| Crystal | Case | Method | Remark | log10 of net reaction events per site per second at 150 °C, disregarding competing reactions | log10 of net reaction events per site per second at 250 °C, disregarding competing reactions | log10 of net reaction events per site per second at 350 °C, disregarding competing reactions |
|---|---|---|---|---|---|---|
| amorphous Si3N4 with 4.3 NH2 and 4.3 NH per nm² | reaction [C2H3O2]* + Mo(NtBu)2(NMe2)2 → NMe2* + [C2H3O2]Mo(NtBu)2(NMe2) (Mo(NtBu)2(NMe2)2 = bis(tert-butylimido)bis(dimethylamido)molybdenum) at a full inhibitor layer of acetic acid (bound by AcOH + NH2* → C2H3O2* + NH3; 4.3 per nm²), 1.16 nm² cell, gas at 10 Pa | transition-state theory on ωB97M-V//r2SCAN+rVV10 | not checked against measurements; an unconfirmed saddle; crowded by its periodic images; its edge-sharing tetrahedra may be unusually reactive; one patch of a glass that a learned potential made; other bonds change too; the slab has a lower form; with estimated vibrations | -19.9 | -17.1 | -15.2 |
| pristine W(110) | reaction [C2H6N]* + AlMe3 → Me* + [C2H6N]AlMe2 (AlMe3 = trimethylaluminium) at a full inhibitor layer of bis(dimethylamino)dimethylsilane (bound by SiMe2(NMe2)2 → SiC4H12N* + C2H6N*; 1.3 per nm²), 1.48 nm² slab cell, gas phase at 10 Pa | transition-state theory on optB88-vdW//r2SCAN+rVV10 | not checked against measurements; from a constrained structure, not a true saddle; with estimated vibrations | 3.1 | 2.8 | 2.1 |
| methylated amorphous SiO2 (a model of SiOCH), with 2.8 Si-CH3 and 1.4 OH per nm² | reaction O-H* + HfCl4 → O-HfCl3* + HCl at a full inhibitor layer of bis(dimethylamino)dimethylsilane (bound by SiMe2(NMe2)2 + H* → SiC4H12N* + C2H7N; 0.7 per nm²), 1.45 nm² cell, gas at 10 Pa | transition-state theory on optB88-vdW//r2SCAN+rVV10 | not checked against measurements; one patch of a glass that a learned potential made; the slab may have a lower form; with estimated vibrations | -0.1 | -0.1 | -0.1 |
| pristine Ru(0001) | reaction HfCp(NMe2)3 → Hf(C5H5)(NMe2)2* + NMe2* (HfCp(NMe2)3 = (cyclopentadienyl)tris(dimethylamido)hafnium) at a full inhibitor layer of butylphosphonic acid (bound by BuPO3H2 → PC4H10O3* + ½ H2; 5.7 per nm²), 1.57 nm² slab cell, gas phase at 10 Pa | transition-state theory on rev-vdW-DF2//r2SCAN+rVV10 | not checked against measurements; a surface atom is drawn up, over an unknown barrier; from a constrained structure, not a true saddle; the final products' energy is unknown; the reference layer relaxed to a lower form; the top may be a constrained point on the way into the layer; with estimated vibrations | -76.6 | -63.3 | -54.2 |